DFT results

crystal  symmetry  theory  B0 [GPa]
HfZr2N4  No. 122  DFT (r2SCAN)  202